1. trigonal HfSSe in P3m1, uniaxial strain ε = -4.5% along [0001]: DFT (LDA) volume 21 Å³ per atom
2. MgZn2O3 in P63mc, +0.8% uniaxial strain along [1-100]: PET-OMAD-S (machine-learned potential) volume 12 Å³ per atom